DFT results

gaseous WHCl⁺, quartet, cation of: chlorohydridotungsten by ωB97X-D3(BJ) -> zero point energy (ZPE) 0.189 eV